Calculated properties

Formula; Space group; Case; Method; Lattice constant a [Å]; Lattice constant c [Å]; Density [g/cm³]; Mean distance to the nearest neighbour [Å]; Shortest distance from Ir to its first shell of neighbours [Å]; Longest distance from Ir to its first shell of neighbours [Å]
calcium iridium zinc carbide Ca2IrZnC; P4/mmm; at a pressure of 20 GPa; r2SCAN; 4.688; 3.757; 7.036; 2.290; 1.878; 1.878